Calculated properties

## Ca2AlF8 (C2/m)
r²SCAN results
atomic volume: 12.6 Å3/atom

## trigonal Ag3 Bi2 Pd4 (P-3m1)
r²SCAN results
atomic volume: 18.1 Å3/atom

## cubic H6 Ir1 Mg1 Na1 (P-43m)
r²SCAN results
atomic volume: 9.0 Å3/atom

## orthorhombic Cu1 Mo1 Rh2 (Pmmn)
r²SCAN results
atomic volume: 13.6 Å3/atom